crystal; symmetry; case; functional; remark; result
CsSnTe2; I4/mcm; -; SevenNet-l3i5 (machine-learned potential); -; wavenumber of the lowest-lying optical phonon at the Brillouin zone centre (negative if imaginary) -61.62 cm⁻¹
BaSb₇O₉; P4/mmm; -; PBEsol; -; wavenumber of the lowest-lying optical phonon at the Brillouin zone centre (negative if imaginary) -282.6 cm⁻¹
CFN; Pmmn; -; rVV10; -; wavenumber of the lowest-lying optical phonon at the Brillouin zone centre (negative if imaginary) 57.42 cm⁻¹
Mg2ScPd9; R-3m; -; MACE-MPA-0 (machine-learned potential); -; wavenumber of the lowest-lying optical phonon at the Brillouin zone centre (negative if imaginary) -59.91 cm⁻¹
ordered Mo₂Si₀.₅Ge₀.₅; Pmc2₁; -; MACE-MPA-0 (machine-learned potential); -; wavenumber of the lowest-lying optical phonon at the Brillouin zone centre (negative if imaginary) 66.65 cm⁻¹
CsMoTeO₆; P312; -; MACE-MPA-0 (machine-learned potential); -; wavenumber of the lowest-lying optical phonon at the Brillouin zone centre (negative if imaginary) 45.04 cm⁻¹
beryllium mercury sulfide Be₃HgS₄; P4̄3m; -; PET-OMAD-S (machine-learned potential); -; wavenumber of the lowest-lying optical phonon at the Brillouin zone centre (negative if imaginary) 87.28 cm⁻¹
zirconium scandium nitride ZrSc₃N₄; Pm3̄m; -; PET-MAD-S 1.6 (machine-learned potential); -; wavenumber of the lowest-lying optical phonon at the Brillouin zone centre (negative if imaginary) 219.6 cm⁻¹
nickel gold antimonide Ni₅Au₂Sb; I4/mmm; -; HSE06; doubtful: it relaxed to a cell whose proportions differ from the given one's by over 8%; wavenumber of the lowest-lying optical phonon at the Brillouin zone centre (negative if imaginary) 83.41 cm⁻¹
Cs₃AsS₄; I4̄3m; -; r²SCAN+D3(BJ)-ATM; -; "wavenumber of the lowest-lying optical phonon at the Brillouin zone centre (negative if imaginary) 36.39 cm⁻¹; average high-frequency dielectric constant 3.414; orientationally averaged refractive index in the long-wavelength limit 1.848; refractive index difference ne − no 0.000"
Al₄Ni₃Ag intermetallic; P4̄m2; -; MACE-MPA-0 (machine-learned potential); -; wavenumber of the lowest-lying optical phonon at the Brillouin zone centre (negative if imaginary) 98.88 cm⁻¹
C10H24Cu2N4O8; P-1; -; rVV10; not the ground state; wavenumber of the lowest-lying optical phonon at the Brillouin zone centre (negative if imaginary) 57.24 cm⁻¹
ScCa2TaO6; Fm-3m; -; PBEsol; -; "wavenumber of the lowest-lying optical phonon at the Brillouin zone centre (negative if imaginary) -228.8 cm⁻¹; average high-frequency dielectric constant 4.791; orientationally averaged refractive index in the long-wavelength limit 2.189; refractive index difference ne − no 0.000"
Pd₇Cd intermetallic; Fm3̄m; -; PBEsol; -; wavenumber of the lowest-lying optical phonon at the Brillouin zone centre (negative if imaginary) 97.35 cm⁻¹
Cr₅Co intermetallic; Cmmm; -; r2SCAN; doubtful; wavenumber of the lowest-lying optical phonon at the Brillouin zone centre (negative if imaginary) 167.1 cm⁻¹
Cd₂Hg₄Se₃Te₃; P3m1; -; PBEsol; -; wavenumber of the lowest-lying optical phonon at the Brillouin zone centre (negative if imaginary) 15.67 cm⁻¹
HfRhGa intermetallic; Pnma; -; SevenNet-l3i5 (machine-learned potential); -; wavenumber of the lowest-lying optical phonon at the Brillouin zone centre (negative if imaginary) 44.09 cm⁻¹
Ru₃Pt₂Ag intermetallic; Cm; -; PET-OMAD-S (machine-learned potential); -; wavenumber of the lowest-lying optical phonon at the Brillouin zone centre (negative if imaginary) 73.58 cm⁻¹
C₂₂H₁₂N₂O₂S; P1̄; -; rVV10; -; wavenumber of the lowest-lying optical phonon at the Brillouin zone centre (negative if imaginary) 31.75 cm⁻¹
V₂Rh₃ intermetallic; I4/mmm; -; MACE-MPA-0 (machine-learned potential); -; wavenumber of the lowest-lying optical phonon at the Brillouin zone centre (negative if imaginary) 73.53 cm⁻¹
Pd₆CuAu intermetallic; P2/m; -; EAM (force field); -; wavenumber of the lowest-lying optical phonon at the Brillouin zone centre (negative if imaginary) 55.91 cm⁻¹
lead sulfide PbS₂; P2₁/c; -; r²SCAN+rVV10; -; wavenumber of the lowest-lying optical phonon at the Brillouin zone centre (negative if imaginary) 20.62 cm⁻¹
Tl₂MgFCl₃; Immm; -; PBEsol; -; wavenumber of the lowest-lying optical phonon at the Brillouin zone centre (negative if imaginary) 28.48 cm⁻¹
Au₄Ag₂Cd₃ intermetallic; C2/m; -; PET-OMAD-S (machine-learned potential); -; wavenumber of the lowest-lying optical phonon at the Brillouin zone centre (negative if imaginary) 24.75 cm⁻¹
lutetium copper magnesium arsenide LuCuMgAs₂; P3m1; -; PET-MAD-S 1.6 (machine-learned potential); -; wavenumber of the lowest-lying optical phonon at the Brillouin zone centre (negative if imaginary) 65.28 cm⁻¹
hexagonal close-packed Ta; -; -; r2SCAN; doubtful; wavenumber of the lowest-lying optical phonon at the Brillouin zone centre (negative if imaginary) -74.73 cm⁻¹
ordered Cd₀.₆Zn₀.₄Se₀.₄Te₀.₆; R3m; -; Stillinger-Weber (force field); -; wavenumber of the lowest-lying optical phonon at the Brillouin zone centre (negative if imaginary) 34.34 cm⁻¹
Cs2PbZn2S4; C2/m; -; PBEsol; -; "wavenumber of the lowest-lying optical phonon at the Brillouin zone centre (negative if imaginary) 44.12 cm⁻¹; average high-frequency dielectric constant 5.829; E_onset (α = 10 μm⁻¹) 2.961 eV; 589 nm reflectivity 23.63 %; refractive index at 589 nm 2.892; extinction coefficient at 589 nm 0.024"
silver manganese vanadium selenide Ag₃Mn₃VSe₈; R3̄m; -; PBEsol; -; wavenumber of the lowest-lying optical phonon at the Brillouin zone centre (negative if imaginary) 31.92 cm⁻¹
ZrN₂O₆F₂; P3̄m1; -; SevenNet-0+D3(BJ) (machine-learned potential); -; wavenumber of the lowest-lying optical phonon at the Brillouin zone centre (negative if imaginary) -94.91 cm⁻¹
Sc₃Pd₂In₄ intermetallic; P6̄; -; PBEsol; -; wavenumber of the lowest-lying optical phonon at the Brillouin zone centre (negative if imaginary) 73.95 cm⁻¹
C₁₈H₈B₂N₄O₄; P1̄; at 2 GPa; r²SCAN+D3(BJ); -; wavenumber of the lowest-lying optical phonon at the Brillouin zone centre (negative if imaginary) 38.42 cm⁻¹